DFT results

| compound | space group | system | functional | remark | result | measured |
|---|---|---|---|---|---|---|
| AlGa₅P₄As₂ | Cm, no. 8 | - | HSE06@PBE | - | theoretical min. direct gap 2.147 eV | - |
| platinum(IV) sulfide | - | atomically thin sheet, biaxial in-plane strain ε = +1% | HSE06 | - | theoretical E_gap 2.63 eV | - |
| ZnSn₂Te₃ | P3̄m1, no. 164 | - | r2SCAN | - | cell volume per atom 29.2 Å³ per atom | - |
| CaMg2Bi2 | P-3m1 | - | r2SCAN | doubtful | electron effective mass 0.30 m_0 | - |
| potassium hexachlorostannate(IV) | P2₁/c, no. 14 | - | r2SCAN | - | E_form -1.71 eV per atom | K2SnCl6 (Fm-3m): formation enthalpy -1518 kJ/mol (single crystal, 298 K) |
| Al₃InP₄ | P3m1, no. 156 | biaxially strained by +2% in the (112̄0) plane | PBE | - | lattice strain Δd/d0 of the (112̄0) planes -1.202 % | - |
| Sc3AlO6 | Cm | - | PBEsol | - | cell volume per atom 11.2 Å³ per atom | - |
| Mo2Se3Te | P3m1 | -1.5% uniaxial strain along [0001] | PBE+D3(BJ) | - | lattice parameter along the a axis 3.335 Å; lattice parameter c 12.77 Å; density 7.509 g cm⁻³; mean NN distance 2.561 Å; shortest Te–neighbor distance in the first coordination shell 2.701 Å; d_max from Te to its first coordination shell 2.701 Å | - |
| ZnSb₂P₂I₂ | R3m, no. 160 | - | rVV10 | - | density 4.863 g cm⁻³; mean NN distance 2.728 Å; lattice parameter along the a axis 4.000 Å; lattice parameter c 92.37 Å; mean bond length between the Sb site and its 3 nearest neighbours 2.818 Å | - |
| Hf₄Sr₂PbBaO₁₂ | I4/mmm, no. 139 | biaxially strained by +0.5% in the (001) plane | PET-OMat-S (machine-learned potential) | - | cell volume per atom 14.5 Å³ per atom | - |
| InCsClBr | P4mm, no. 99 | - | PBE | - | electron effective mass 0.33 m_0 | - |
| 2H-tin(IV) sulfide | P3̄m1, no. 164 | biaxially strained by -2.4% in the (0001) plane | LDA | - | strain energy 12.82 meV/atom; mean in-plane stress σ∥ (positive = tensile) -4.078 GPa | - |
| RuZrBa₂O₆ | Fm3̄m, no. 225 | biaxially strained by -2% in the (001) plane | PBE | - | total magnetic moment per atom 0.20 Bohr magnetons per atom | - |
| VSbO5 | Amm2 | - | SCAN | doubtful | electron effective mass 0.43 m_0 | - |
| stannite CCdTS | - | biaxially strained by -1.2% in the (001) plane | PBEsol | - | strain energy 1.533 meV/atom; mean in-plane stress σ∥ (positive = tensile) -0.916 GPa | - |
| Hg₅SSe₃Te | Imm2, no. 44 | - | PBE | - | cell volume per atom 31.0 Å³ per atom | - |